First-principles data

## amorphous SiO2 (4.1 OH/nm²), etch step (*O)2SiF2 + HF(g) + NH3(g) → (*O)SiF3 + *OH + NH3(g) (HF breaking the Si-O back bond, with NH3 as the proton's relay; once the site has reacted with 1 HF), at a site where one Si atom starts bonded to F at 1.57, F at 1.57, O at 1.61, O at 1.61 Å, 1.45 nm² cell
rev-vdW-DF2//r2SCAN+rVV10 results
remark: not checked against measurements; one patch of a glass that a learned potential made; one site of one small amorphous model; the surface is metastable, as it has a lower form
ΔE (separated reactants → separated products): -0.32 eV
ΔE_rxn (separated reactants → separated products, most favourable site found): -0.58 eV
E(adsorbed products) − E(separated reactants): -1.04 eV

## elementary step NH3(ads) + F(ads) → NH2(ads) + HF(ads) on NiSi(010) (Ni/Si termination, axes b < a < c)
harmonic transition-state theory on optB88-vdW//rev-vdW-DF2 results
remark: the same calculation in rev-vdW-DF2 missed its lab check on barriers
200 °C forward rate constant per site at unit coverages, log10(k/s⁻¹): -1.6
300 °C forward rate constant per site at unit coverages, log10(k/s⁻¹): 1.4
400 °C forward rate constant per site at unit coverages, log10(k/s⁻¹): 3.4
log10(k_rev/s⁻¹) at 300 °C, per site at unit coverages: 12.7

## AlBr* on Al-terminated D0₂₃ (tI16) ZrAl3(110)
detailed balance with unit sticking on optB88-vdW//rev-vdW-DF2 results
remark: the same calculation in rev-vdW-DF2 missed its lab check on binding energies; some starts fell apart, so it may be short-lived
log10 of the thermal desorption rate constant k_des in s⁻¹ at 200 °C: -2.8
log10 of the thermal desorption rate constant k_des in s⁻¹ at 300 °C: 0.4
log10 of the thermal desorption rate constant k_des in s⁻¹ at 400 °C: 2.6

## 2H-AlN, point defect Tc_Al, net spin 2 μB at charge +2 and 1 μB at charge +1
r²SCAN results
remark: such values missed their lab check
relaxation energy in charge state +2, from the equilibrium geometry of charge state +1: 0.66 eV
Huang–Rhys factor on the q = +2 potential energy surface, starting from the q = +1 structure: 13
ħΩ (charge +2, +2/+1 configuration coordinate): 40 meV
relaxation energy in charge state +1, from the equilibrium geometry of charge state +2: 0.66 eV
Huang–Rhys factor on the q = +1 potential energy surface, starting from the q = +2 structure: 13
ħΩ (charge +1, +2/+1 configuration coordinate): 40 meV

## a-InGaZnO (In:Ga:Zn = 3:2:1), Ga atom (bonded to 5 O; 3.29 Å from the defect) at an O vacancy holding two H (charge 0; as two H on metals; the missing O was bonded to 3 In and 1 Ga; nearest metals In at 2.1 Å, Ga at 2.2 Å, In at 2.4 Å, In at 2.4 Å and Ga at 3.7 Å)
r²SCAN results
remark: not checked against measurements; a learned potential made the glass; with the core hole its sign may differ
initial-state contribution to the Ga 1s binding energy shift from the average over Ga atoms in the defect-free film: -0.16 eV
initial-state gallium 1s core-electron binding energy minus that of the same atom without the defect: -0.21 eV

## HfZrO4 (P-1), Cd on Zr's site, an ordered alloy
r²SCAN results
remark: this charge state isn't settled
QTAIM charge of the Cd atom with the defect in the +1 charge state: 1.38 e

## gas-phase abstraction Rh(C2H4)2(acac) + F → Rh(CH3C(O)CHC(CH2)O)(C2H4)2 + HF, acac: acetylacetonate
transition-state theory with Eckart tunneling on ωB97M-V//ωB97X-D3(BJ) results
remark: not checked against measurements; in ωB97M-V at 300 °C it's limited by collisions, so only an upper bound; overstated, as the saddle lies below the reactants
log10(k_∞/cm³ molecule⁻¹ s⁻¹) at 100 °C: -9.3
log10(k_∞/cm³ molecule⁻¹ s⁻¹) at 200 °C: -9.2
log10(k_∞/cm³ molecule⁻¹ s⁻¹) at 300 °C: -9.2
log10(k_∞/cm³ molecule⁻¹ s⁻¹) at 400 °C: -9.2

## AlH(N(CH3)2)2 adsorbed on Al/Ru-terminated RuAl(110)
optB88-vdW//rev-vdW-DF2 results
remark: the same calculation in rev-vdW-DF2 missed its lab check on binding energies
Gibbs adsorption energy within the harmonic approximation at 200 °C and 10 Pa: -1.93 eV
Gibbs adsorption energy within the harmonic approximation at 300 °C and 10 Pa: -1.62 eV
Gibbs adsorption energy within the harmonic approximation at 400 °C and 10 Pa: -1.31 eV